Compound, Symmetry, Case, Method, Remark, Result
SnSb2Te4, R-3m, free holes, r²SCAN + spin-orbit coupling, "The undoped crystal's own electrons and holes change the coefficient by 10 μV/K or more up to 10¹⁸ per cm³ at 300 K, up to 10¹⁹ at 600 K and up to 10²⁰ at 900 K, and the second set's often at heavier doping and lower temperature too. Those values hang on the gap, and on giving electrons and holes the same relaxation time. r2SCAN usually makes a gap too narrow. HSE06 gives these bands a gap of 0.12 eV", (S²σ/τ)_max at T = 300 K 27 ×10¹⁰ W/(m K² s); (S²σ/τ)_max at T = 600 K 55 ×10¹⁰ W/(m K² s); (S²σ/τ)_max at T = 900 K 78 ×10¹⁰ W/(m K² s)
titanite-type TaAlCaO5, -, electrons as charge carriers, HSE06 + spin-orbit coupling, -, (S²σ/τ)_max at T = 300 K 15 ×10¹⁰ W/(m K² s); (S²σ/τ)_max at T = 600 K 38 ×10¹⁰ W/(m K² s); (S²σ/τ)_max at T = 900 K 58 ×10¹⁰ W/(m K² s)
PtSiSb, Pbca, electrons as charge carriers, r²SCAN + spin-orbit coupling, "The undoped crystal's own electrons and holes change the coefficient by 10 μV/K or more up to 10¹⁸ per cm³ at 300 K, up to 10²⁰ at 600 K and up to 10²⁰ at 900 K, and the second set's often at heavier doping and lower temperature too. Those values, of which some even have their sign reversed, hang on the gap, and on giving electrons and holes the same relaxation time. HSE06 gives these bands a gap of 0.40 eV", (S²σ/τ)_max at T = 300 K 10 ×10¹⁰ W/(m K² s); (S²σ/τ)_max at T = 600 K 28 ×10¹⁰ W/(m K² s); (S²σ/τ)_max at T = 900 K 46 ×10¹⁰ W/(m K² s)
MgCd4Se5, R3m, holes, HSE06 + spin-orbit coupling, -, "max. power factor/τ (Seebeck magnitude ≥ 100 μV/K, T = 300 K) 3.1 ×10¹⁰ W/(m K² s); max. power factor/τ (Seebeck magnitude ≥ 100 μV/K, T = 600 K) 13 ×10¹⁰ W/(m K² s)"
SrBi2Ta2O9 (strontium bismuth tantalum oxide), Cmc21, free holes, HSE06 + spin-orbit coupling, -, (S²σ/τ)_max at T = 300 K 17 ×10¹⁰ W/(m K² s); (S²σ/τ)_max at T = 600 K 29 ×10¹⁰ W/(m K² s); (S²σ/τ)_max at T = 900 K 36 ×10¹⁰ W/(m K² s)
rhombohedral DyOF, -, electrons as charge carriers, HSE06 hybrid DFT, -, (S²σ/τ)_max at T = 300 K 19 ×10¹⁰ W/(m K² s); (S²σ/τ)_max at T = 600 K 35 ×10¹⁰ W/(m K² s); (S²σ/τ)_max at T = 900 K 49 ×10¹⁰ W/(m K² s)
ErZnAsO, P4/nmm, holes, r²SCAN + spin-orbit coupling, -, (S²σ/τ)_max at T = 300 K 26 ×10¹⁰ W/(m K² s); (S²σ/τ)_max at T = 600 K 64 ×10¹⁰ W/(m K² s); (S²σ/τ)_max at T = 900 K 96 ×10¹⁰ W/(m K² s)
CaLi2SiO4, I-42m, free holes, HSE06 + spin-orbit coupling, -, (S²σ/τ)_max at T = 300 K 12 ×10¹⁰ W/(m K² s); (S²σ/τ)_max at T = 600 K 34 ×10¹⁰ W/(m K² s); (S²σ/τ)_max at T = 900 K 45 ×10¹⁰ W/(m K² s)